Computed values

- Ag3 cluster adsorbed on clean MgO(100), most stable flat-lying geometry: r2SCAN+rVV10 (remark: the flat form isn't level) minimum Ag–Ag distance within the cluster 2.61 angstrom, shortest distance to a surface O atom 2.36 angstrom, q_B(cluster) -0.25 e, Σm_Hirshfeld over the cluster atoms (spin only) 0.7 μB, binding energy of the cluster to the surface, relative to the free cluster in the same frozen geometry (positive if bound) 1.64 eV
- scandium nickel carbide Sc3NiC4 (Immm, #71), crystal structure from r²SCAN, cell edges a, b, c in order of increasing length: r²SCAN ρλ along the a axis at constant λ 19.1 ×10⁻¹⁶ Ω m², ρ₀λ product along b (constant mean free path approximation) 25.5 ×10⁻¹⁶ Ω m², ρ₀λ product along c (constant mean free path approximation) 62.0 ×10⁻¹⁶ Ω m², ρλ (constant λ, from direction-averaged σ) 27.9 ×10⁻¹⁶ Ω m²
- gas-phase dissociative ionization e⁻ + Ga(NEt2) → Ga + NEt2⁺ (rearranged) + 2 e⁻: ωB97M-V//ωB97X-D3(BJ) (remark: not checked against measurements) thermodynamic threshold energy at 0 K 8.13 eV
- CH2NH(a) → CHNH(a) + H(a) on the Si-terminated (10-12) face of TaSi2: harmonic transition-state theory on optB88-vdW//rev-vdW-DF2 (remark: the same calculation in rev-vdW-DF2 missed its lab check on barriers; the surface itself rearranges) log10 of the forward rate constant in s⁻¹ at 200 °C 4.2, log10 of the forward rate constant in s⁻¹ at 300 °C 5.7, log10 of the forward rate constant in s⁻¹ at 400 °C 6.8